Simulation summary

bare (100) face of TiN, reaction Mo(CO)6 → Mo(CO)5* + CO* at a full inhibitor layer of iodoethane (bound by EtI → C2H5* + I*; 1.7 per nm²), less one molecule per cell,, 1.78 nm² cell
functional: optB88-vdW//r2SCAN+rVV10
remark: not checked against measurements; from a constrained structure, not a true saddle; its electronic state is in doubt
transition-state energy referenced to the reactants at infinite separation: -0.75 eV
activation energy from the adsorbed state: 0.51 eV
transition-state energy difference between the inhibited and uninhibited surfaces (inhibited − uninhibited, each at its best site): 0.07 eV

bare Mo(110), reaction C8H18O3P* + H2 → OctPO3H2 + H* at a full inhibitor layer of octylphosphonic acid (bound by OctPO3H2 → PC8H18O3* + ½ H2; 5.9 per nm²), 1.54 nm² cell
functional: r2SCAN+rVV10
remark: this method missed its lab check on layers' densities and losses; other bonds change too
highest energy barrier from a minimum lying on the path itself: 0.91 eV
ΔE, separated reactants → separated products: 1.68 eV
by-product desorption energy: 0.59 eV

clean W(110), reaction MoO2Cl2 → MoOCl2* + O* at a full inhibitor layer of butanethiol (bound by BuSH → C4H9S* + ½ H2; 6.1 per nm²), less one molecule per cell,, 1.48 nm² cell, gas at 10 Pa
functional: transition-state theory on optB88-vdW//r2SCAN+rVV10
remark: not checked against measurements; from a constrained structure, not a true saddle; the rate leaves out the wait in a deeper state, so may be far too fast; the reference layer relaxed to a lower form; the top may be a constrained point on the way into the layer; with estimated vibrations
lg(k_rev/s⁻¹), T = 400 °C: -10.5
log10 of the reaction probability per surface collision at 400 °C: -0.2

clean Co(0001), reaction Co(CO)3(NO) → Co(CO)2(NO)* + CO*, 0.84 nm² cell
functional: RPBE//r2SCAN+rVV10
remark: r2SCAN+rVV10 missed its lab check on barriers
activation energy from the adsorbed state: 0.05 eV
transition-state energy referenced to the reactants at infinite separation: -0.56 eV

bare Mo(110) versus amorphous Ta2O5 with 4.7 OH per nm², initial uptake of dicarbonyl(methylcyclopentadienyl)(nitrosyl)molybdenum with no inhibitor, precursor at 10 Pa
functional: transition-state theory on optB88-vdW//r2SCAN+rVV10 (no better than guessing on published processes)
remark: r2SCAN+rVV10 missed its lab check on sticking probabilities; first steps on ideal surfaces, not a film's selectivity; one patch of a glass that a learned potential made; the limits are for a further step that takes 1 s or no time; the slab has a lower form; this approach missed its lab check on selectivity; uptake on Mo(110) may be too high; uptake on Ta2O5 may be too high
lower limit of the common logarithm of the Mo(110)-to-Ta₂O₅ uptake-rate ratio at 150 °C: 0.0
maximum log10 ratio of uptake rates, Mo(110) over Ta₂O₅, at 150 °C (upper bound): 2.0

amorphous HfO₂ with 6.7 OH per 100 Å² of surface, reaction SiCl4 → SiCl3* + Cl*, 1.19 nm² cell
functional: rev-vdW-DF2//r2SCAN+rVV10
remark: not checked against measurements; one patch of a glass that a learned potential made
reaction energy from the separated reactants to the adsorbed products: -0.99 eV

clean Cu(111), reaction HfCl4 → HfCl3* + Cl* at a full inhibitor layer of 1-hexene (bound by BuCHCH2 → C6H11* + ½ H2; 2.7 per nm²), 1.48 nm² cell
functional: r2SCAN+rVV10
remark: the inhibitors move aside, over an unknown barrier
reacting Hf-Cl distance at the transition state: 3.18 Å
reacting Hf-Cu distance at the transition state: 3.17 Å
reacting Cl-Cu distance at the transition state: 2.42 Å

clean C54-TiSi₂(001), MoCl5 adsorbed on a full inhibitor layer of 3-hexyne (bound by hexyne → C6H9* + H*; 2.6 per nm²), 1.57 nm² cell
functional: transition-state theory on r2SCAN+rVV10
remark: not checked against measurements; the adsorbed precursor has a lower state, perhaps behind a barrier; the slab has a lower form; with estimated vibrations
log10(A_des / s⁻¹) for molecular desorption at 400 °C: 19.4

amorphous SiO2 with 4.1 OH per nm², reaction O-H* + MoO2Cl2 → O-MoO2Cl* + HCl at a full inhibitor layer of octylphosphonic acid (bound by OctPO3H2 + OH* → PC8H18O3* + H2O; 4.1 per nm²), less one molecule per cell,, 1.45 nm² cell
functional: HSE06-D3(BJ)//r2SCAN+rVV10
remark: not checked against measurements; one patch of a glass that a learned potential made; the reference layer relaxed to a lower form; the slab has a lower form
reaction energy from the separated reactants to the adsorbed products: -0.42 eV

clean Ru(0001), reaction HfCl4 → HfCl3* + Cl* at a full inhibitor layer of 1-hexene (bound by BuCHCH2 → C6H11* + ½ H2; 4.4 per nm²), 1.57 nm² cell, gas at 10 Pa
functional: transition-state theory on optB88-vdW//r2SCAN+rVV10
remark: not checked against measurements; from a constrained structure, not a true saddle; the inhibitors move aside, over an unknown barrier; the product can fall back, so it assumes a further step that takes 1 s; the top may be a constrained point on the way into the layer; with estimated vibrations
log10 of the net rate per site in s⁻¹ at 150 °C, ignoring competing reactions: -10.8
log10 of the net rate per site in s⁻¹ at 250 °C, ignoring competing reactions: -11.2
log10 of the net rate per site in s⁻¹ at 350 °C, ignoring competing reactions: -11.5

model of the native oxide film on cobalt, wurtzite CoO(0001) with bridging OH at a surface density of 5.7 nm⁻², reaction [C4H9S]* + HfCl4 → Cl* + [C4H9S]HfCl3 at a full inhibitor layer of butanethiol (bound by BuSH + OH* → C4H9S* + H2O; 5.7 per nm²), less one molecule per cell,, 1.40 nm² cell, gas at 10 Pa
functional: transition-state theory on HSE06-D3(BJ)//r2SCAN+rVV10
remark: not checked against measurements; from a constrained structure, not a true saddle; the constraint may raise the top; the products lie above the transition state; with estimated vibrations
log10 of the net rate per site in s⁻¹ at 350 °C, ignoring competing reactions: -3.0

hydroxyl-covered hexagonal La₂O₃(0001) (OH coverage 10.0 nm⁻²), MoO2Cl2 adsorbed, 1.20 nm² cell, gas at 10 Pa
functional: transition-state theory on r2SCAN+rVV10
remark: not checked against measurements; includes a surface proton's move; the slab has a lower form; the surface has many forms, and lower ones may exist
log₁₀ of the equilibrium fractional surface coverage of the undissociated molecule at 250 °C, reactions excluded: 0.0

amorphous Al₂O₃ with 7.2 OH per 100 Å² of surface, reaction GaCl3 → GaCl2* + Cl* at a full inhibitor layer of aniline (bound by aniline + OH* → C6H6N* + H2O; 4.5 per nm²), less one molecule per cell,, 1.11 nm² cell, gas at 10 Pa
functional: transition-state theory on ωB97M-V//r2SCAN+rVV10
remark: not checked against measurements; from a constrained structure, not a true saddle; one patch of a glass that a learned potential made; the product can fall back, so it assumes a further step that takes 1 s; the slab has a lower form; the top may be a constrained point on the way into the layer; with estimated vibrations
log10 of the net rate per site in s⁻¹ at 150 °C, ignoring competing reactions: 4.1
log10 of the net rate per site in s⁻¹ at 250 °C, ignoring competing reactions: 2.1
log10 of the net rate per site in s⁻¹ at 350 °C, ignoring competing reactions: -0.4

amorphous-like RuO₂ layer on Ru(0001) with 3.8 surface OH per nm² (modelling Ru's native oxide), reaction Hf(NMe2)4 → C8H23HfN4* + H* (by C-H scission; Hf(NMe2)4 = tetrakis(dimethylamido)hafnium) at a full inhibitor layer of butanethiol (bound by BuSH + OH* → C4H9S* + H2O; 3.8 per nm²), less one molecule per cell,, 1.57 nm² cell, gas at 10 Pa
functional: transition-state theory on r2SCAN+rVV10
remark: not checked against measurements; an unconfirmed saddle; its electronic state is in doubt; one patch of a glass that a learned potential made; the product can fall back, so it assumes a further step that takes 1 s; the reference layer relaxed to a lower form; with estimated vibrations
log10 of the net rate per site in s⁻¹ at 150 °C, ignoring competing reactions: -13.1
log10 of the net rate per site in s⁻¹ at 250 °C, ignoring competing reactions: -14.1
log10 of the net rate per site in s⁻¹ at 350 °C, ignoring competing reactions: -14.7

clean Pt(111), methoxo(methyl)bis(methylcyclopentadienyl)hafnium adsorbed, 1.07 nm² cell
functional: transition-state theory on rev-vdW-DF2//r2SCAN+rVV10
remark: this method missed its lab check on desorption; its electronic state is in doubt
Arrhenius Ea for molecular desorption at 250 °C: 1.65 eV
log10 of the rate coefficient for molecular desorption in s⁻¹ at 150 °C: -0.6
log10 of the rate coefficient for molecular desorption in s⁻¹ at 250 °C: 3.2
log10 of the rate coefficient for molecular desorption in s⁻¹ at 350 °C: 5.7
log10 of the rate coefficient for molecular desorption in s⁻¹ at 450 °C: 7.6

amorphous WO3 with 4.1 OH per nm² (a model of tungsten's native oxide), carrying the product of O-H* + Ru(acac)2(CO)2 → O-Ru(acac)(CO)2* + Hacac, reaction Ru(acac)(CO)2* + H2 → RuH(CO)2* + Hacac, 1.46 nm² cell
functional: ωB97M-V//r2SCAN+rVV10
remark: not checked against measurements; a lower path may exist; one patch of a glass that a learned potential made; the precursor's own reaction is doubtful
activation energy from the adsorbed state: 1.42 eV
transition-state energy referenced to the reactants at infinite separation: 1.31 eV